When Li3UO3N (#194) is calculated with r²SCAN, the ΔH_f is -2.24 eV per atom.
We ran r²SCAN on Ba2TiO4 (Pnma) and found that its net magnetization is 0.00 μ_B/atom.
We ran HSE on PbBi2MgTi2O9 (#1) and found that its average volume per atom is 13.7 Å³/atom.
We ran r²SCAN+rVV10, harmonic on TmRhTe (#216) (element: Te) and found that its min ω_opt(Γ) (r2SCAN, < 0 if imaginary) is 148 cm⁻¹, its r2SCAN frequency of the highest-lying Γ phonon before the LO-TO correction is 159 cm⁻¹, its lowest wavenumber of the cell-doubling phonons calculated with r2SCAN (negative if imaginary) is 80 cm⁻¹, its wavenumber of the largest imaginary mode at the r²SCAN level (written as negative, 0 if absent) is 0 cm⁻¹, its ω_max (r2SCAN) is 184 cm⁻¹ and its r²SCAN mean phonon frequency is 129 cm⁻¹.
When Pt2HgCd (101) (#139) is calculated with r²SCAN, the work function φ is 4.26 eV.
When YTaRhIrSb2 (#24) is calculated with r²SCAN, the G is 67 GPa and the E-modulus is 175 GPa.
We ran r²SCAN+rVV10 on trifluorophosphine (011) (#62) and found that its surface energy γ is 0.08 J/m^2.
When Ge2Sb2Te3 (#166) is calculated with r²SCAN, from the Fermi surface, the r2SCAN mean plasma frequency ω_p is 5.53 eV.